Simulation summary

r2SCAN meta-GGA run on ZrCo5Si3(10-10) slab (space group P63/m) finished: ΔE_ads(H2O) at the r²SCAN level = -0.99 eV, ΔE_ads(NH3) at the r²SCAN level = -1.35 eV, adsorption energy of H2O relative to that of NH3 at the r²SCAN level = 0.362 eV
r2SCAN meta-GGA run on NiCoTe2(01-12) slab (space group P-3m1) finished: ΔE_ads(H2O) at the r²SCAN level = -0.12 eV, ΔE_ads(NH3) at the r²SCAN level = -0.40 eV, adsorption energy of H2O relative to that of NH3 at the r²SCAN level = 0.281 eV
r2SCAN meta-GGA run on MnFe2Co3(110) slab (space group P4/mmm), slab: large finished: ΔE_ads(H2O) at the r²SCAN level = -0.55 eV, ΔE_ads(NH3) at the r²SCAN level = -0.87 eV, adsorption energy of H2O relative to that of NH3 at the r²SCAN level = 0.326 eV
r2SCAN meta-GGA run on Ba2Ag2Sn (space group Immm), (100) surface, slab: large finished: ΔE_ads(H2O) at the r²SCAN level = -0.80 eV, ΔE_ads(NH3) at the r²SCAN level = -0.60 eV, adsorption energy of H2O relative to that of NH3 at the r²SCAN level = -0.203 eV